Calculations on a Zn atom (neighbours O at 1.95, 1.99, 2.05 and 2.13 Å; H at 1.69 Å; nearest metal Ga at 2.89 Å; 1.69 Å from the defect) at interstitial H (charge -1; as H on metal; nearest metals Zn at 1.7 Å, In at 1.8 Å, Ga at 2.9 Å, Zn at 3.0 Å and In at 3.2 Å) in amorphous form of InGaZnO4 with LAK on r2SCAN geometries (remark: such values missed their lab check; a learned potential made the glass; usually not the lowest form at this charge; includes a lasting rearrangement of the glass) yield a ⁶⁷Zn NQCC (C_Q) of 16.4 MHz and a η (EFG) of 0.47.

With RPBE, we obtain for O interstitial at the (10-12) twin boundary in WC-type TaN (area per solute atom of 0.69 nm²) (remark: not checked against measurements) a Rice-Wang change in work of separation per solute atom, solute at its most stable site on either fracture surface (negative if embrittling) of -2.64 eV.

With PBEsol ΔSCF on r2SCAN+rVV10 geometries, we obtain for an As atom (bonded to 3 H, and to Ir of the surface) of intact adsorbed AsH3 on bare Ir(111) (coverage 0.98 per nm²) (remark: its lab check passed, but had no case like this; its calibration, in a metal, may not carry over; at best metastable, as a reacted form is lower) an As 3d5/2 BE (vs. EF, one-point calibration to experiment) of 42.50 eV.

Calculations on interstitial N in diamond cubic Si (space group Fd-3m) (charge 0, spin 1/2, about Cs symmetry, nucleus: Si with 4 Si at 2.37 to 2.46 Å, 3.29 Å from the atom with the most spin) with hybrid DFT (HSE06) (remark: the isotropic part lacks core polarization) yield a Si-29 contact hyperfine constant of -95.0 MHz and an axial component b of the ²⁹Si hyperfine tensor (A∥ = a + 2b) of 3.92 MHz.

Calculations on the reaction BuSH → SBu* + H* (by S-H scission, opening one of the surface's Si-Ge bonds; BuSH = butanethiol) on H-terminated Si0.5Ge0.5(100)-(2×1) (one H per dimer atom) (1.22 nm² supercell) with r2SCAN+rVV10 (remark: one random arrangement of the alloy) yield a bond distance of the new H-Ge bond in the final state of 1.53 Å and a bond distance of the new S-Si bond in the final state of 2.14 Å.

With r2SCAN+rVV10, we obtain for the reaction O-H* + Hf(NMe2)4 → O-Hf(NMe2)3* + HNMe2 (Hf(NMe2)4 = tetrakis(dimethylamido)hafnium) at a full inhibitor layer of 2,2,6,6-tetramethyl-3,5-heptanedione (enol) (bound by Hthd + OH* → C11H19O2* + H2O; 1.4 per nm²), less one molecule per cell, on amorphous SiO2 with 4.1 OH per nm² (1.45 nm² cell) (remark: not checked against measurements; one patch of a glass that a learned potential made; other bonds change too; the slab has a lower form) a ΔE_rxn (separated reactants → adsorbed products) of -3.58 eV and a ΔEr for non-interacting reactants going to non-interacting products of -1.64 eV.

With scalar-relativistic MP2, we obtain for a free pair of neutral silicon and lead atoms (lowest-energy state found, classical scattering from the repulsive branch, as a function of c.m. collision energy) (remark: not checked against measurements; less sure, as one determinant describes the pair poorly) a momentum-transfer cross section at 1000 eV of 1.40 Å².

With rev-vdW-DF2, we obtain for the reaction AlH(acac)* → Al(acac)* + H* on Al/Co-terminated CoAl(110) (acac: acetylacetonate) (remark: this method missed its lab check) a barrier height from the adsorbed reactant to the transition state of 0.02 eV.

Calculations on the third transition state in the aqueous cleavage of the Ge-Si bond of Ge(OH)3-SiH3 (a cluster model of SiGe) by water (3 further explicit waters, in pure water, associative path; at this point: 2 H transfers) with ωB97M-V/SMD//B3LYP-D4 yield an intrinsic atomic orbital partial charge on the central germanium atom of 1.79 e and an intrinsic atomic orbital (IAO) charge of the departing silicon of -0.20 e.

With r2SCAN + a Boltzmann size-effect model, we obtain for cubic LiAg2Al (space group Fm-3m, No. 225) ((111)-oriented single crystal, current direction [10-1], completely diffuse boundary scattering at the surfaces) (remark: not checked against measurements; its bulk resistivity comes from a calculation that missed its lab check) an electrical resistivity at T = 295 K for a square cross-section interconnect line with 5 nm width of 23.3 μΩ-cm, an electrical resistivity at T = 295 K for a square cross-section interconnect line with 10 nm width of 13.9 μΩ-cm and an electrical resistivity at T = 295 K for a square cross-section interconnect line with 20 nm width of 9.17 μΩ-cm.

With RPBE ΔSCF on r2SCAN+rVV10 geometries, we obtain for a surface Ti atom (bonded to H and 8 Si, and to C of the adsorbate; level with the adsorbate-free surface's top heavy atom; one of 2 alike) beside intact adsorbed GaEt3 on bare C54-phase TiSi2(001) (adsorption density 0.64 nm⁻²) (remark: its lab check passed, but had no case like this; the thin slab distorts; the surface is metastable, as it has a lower form; at best metastable, as a reacted form is lower) a Ti 2p3/2 BE shift from the substrate signal of 0.44 eV.

With DFT (r2SCAN), we obtain for an As substitutional on Mg in B1 MgO an unpaired-electron count n_unp at a net charge of +3 of 0.0, an unpaired-electron count n_unp at a net charge of +1 of 0.0, an unpaired-electron count n_unp at a net charge of 0 of 1, an unpaired-electron count n_unp at a net charge of -1 of 0.0, an unpaired-electron count n_unp at a net charge of -2 of 1 and an unpaired-electron count n_unp at a net charge of -3 of 0.0.

Calculations on the ligand transfer F* + CCl4 → Cl* + CFCl3, which hands Cl to a top Al atom (originally bonded to 3 O and 3 F) on fluorinated α-Al2O3 (0001) surface with an F coverage of 15.3 nm⁻² (1.37 nm² surface cell) with rev-vdW-DF2//r2SCAN+rVV10 (remark: r2SCAN+rVV10 missed its lab check on barriers; a lower path may exist; a surface atom is also pulled from its site) yield an energy barrier from the adsorbed state of 2.51 eV and an energy of the TS referenced to the separated reactants of 2.26 eV.

Calculations on a free-standing (111) film of 8 cation layers cut from polar orthorhombic (Pca21) Hf0.5Zr0.5O2 (polar axis c, Hf and Zr in alternate planes, with 4 H2O taken up on each face and 1 × (H⁺ taken off on the positive face and H⁺ added on the negative face) per 45 Å² cell) with r2SCAN+rVV10 (remark: not checked against measurements) yield a mean M–(μ_3-O) bond distance on the face with positive bound charge of 2.13 Å, an average Bader charge on O atoms bonded to 3 cations at the positively polarized surface of -1.31 e, a mean M–(μ_4-O) bond distance on the face with positive bound charge of 2.19 Å, an average Bader charge on O atoms bonded to 4 cations at the positively polarized surface of -1.34 e, a mean bond distance to the cation for 1-coordinate OH on the positively polarised face of 2.10 Å and a ⟨q_Bader⟩ for OH coordinated by 1 cation on the positive polar face of -0.70 e.

With r2SCAN+rVV10, we obtain for an O atom (bonded to C; 2.9 Å above the adsorbate-free surface's top heavy atom; one of 2 alike) of intact adsorbed Mo(CO)6 on bare monoclinic HfO2(-111) (coverage 0.76 per nm²) a d(O–C) of 1.14 Å.

With transition-state theory on optB88-vdW//r2SCAN+rVV10, we obtain for (cyclopentadienyl)tris(dimethylamido)hafnium adsorbed on a full inhibitor layer of octylphosphonic acid (bound by OctPO3H2 → PC8H18O3* + ½ H2; 5.4 per nm²) on bare tungsten(110) (1.48 nm² supercell) (remark: not checked against measurements; with estimated vibrations) a log10 of the rate constant for non-dissociative desorption in s⁻¹ at 150 °C of 10.7 and a log10 of the rate constant for non-dissociative desorption in s⁻¹ at 250 °C of 12.3.